## GeGa₂Te₄ (I4̄m2), at the lattice parameters of GeSb₂Te₄
PBE results
DOS near EF (about ±0.2 eV): 0.643 states/eV per atom

## Pb₃Si (P3m1)
PBEsol results
DOS near EF (about ±0.2 eV): 0.375 states/eV per atom
shear modulus (VRH average): 8.08 GPa
Hill-averaged Young's modulus: 22.43 GPa
elastic constant C11: 44.70 GPa
elastic constant C12: 25.47 GPa
elastic constant C13: 28.30 GPa

## KTiS₂ (R3̄m)
WC results
DOS near EF (about ±0.2 eV): 0.499 states/eV per atom
average electron speed at the Fermi level: 2.051 10⁵ m/s
spin polarization P close to the Fermi level: 47.95 %
highest spin magnetic moment among all atomic sites: 0.616 μB

## Pt2InSb (P21/m)
r²SCAN results
DOS near EF (about ±0.2 eV): 0.432 states/eV per atom

## W (Im-3m)
PBE results
DOS near EF (about ±0.2 eV): 0.460 states/eV per atom
average electron speed at the Fermi level: 8.000 10⁵ m/s
shear modulus (VRH average): 148.7 GPa
Hill-averaged Young's modulus: 383.7 GPa
elastic constant C11: 514.0 GPa
elastic constant C12: 200.1 GPa
experiment: shear modulus = 158 GPa, Young's modulus = 405 GPa (293 K), C11 = 502 GPa (single crystal, 298 K), C12 = 206 GPa (single crystal)

## Li2AuGa (F-43m)
PBE results
DOS near EF (about ±0.2 eV): 0.298 states/eV per atom
average electron speed at the Fermi level: 10.38 10⁵ m/s

## ordered MnS₀.₅Se₀.₅ (P4mm)
rev-vdW-DF2 results
DOS near EF (about ±0.2 eV): 0.609 states/eV per atom
average electron speed at the Fermi level: 2.624 10⁵ m/s
spin polarization P close to the Fermi level: 0.06 %
highest spin magnetic moment among all atomic sites: 1.404 μB

## B2 CoFe
r²SCAN results
DOS near EF (about ±0.2 eV): 0.346 states/eV per atom
average electron speed at the Fermi level: 6.629 10⁵ m/s
spin polarization P close to the Fermi level: -24.74 %
highest spin magnetic moment among all atomic sites: 3.039 μB
experiment: ordered moment = 3 μB (CuZn type, for Fe, ordered state)

## InGaAsSb (R3m), biaxially strained by +2% in the (0001) plane
r²SCAN results
DOS near EF (about ±0.2 eV): 0.071 states/eV per atom

## FeMn₂SnO₆ (R3)
r²SCAN+rVV10 results
remark: not the ground state
DOS near EF (about ±0.2 eV): 0.648 states/eV per atom
spin polarization P close to the Fermi level: -30.28 %
highest spin magnetic moment among all atomic sites: 4.491 μB

## Ga₃AlN₂As₂ (Cmm2), biaxially strained by +2% in the (001) plane
PBE+D3 results
remark: doubtful
DOS near EF (about ±0.2 eV): 0.096 states/eV per atom

## InAu₂Sb₃ (Imm2)
SCAN results
DOS near EF (about ±0.2 eV): 0.415 states/eV per atom

## In₂Au₃Sb₅ (R3m)
PBEsol results
DOS near EF (about ±0.2 eV): 0.590 states/eV per atom

## CuInO₂ (copper indium oxide) (R3m), under 1.5 GPa pressure
PBEsol results
DOS near EF (about ±0.2 eV): 0.376 states/eV per atom
average electron speed at the Fermi level: 1.911 10⁵ m/s

## L12 Fe₃Ni (Pm3̄m), at the lattice parameters of Fe₃Pt
PBEsol results
DOS near EF (about ±0.2 eV): 1.313 states/eV per atom
average electron speed at the Fermi level: 2.774 10⁵ m/s
spin polarization P close to the Fermi level: -23.72 %
highest spin magnetic moment among all atomic sites: 2.341 μB

## In3NAs2 (Immm)
PBE results
DOS near EF (about ±0.2 eV): 0.263 states/eV per atom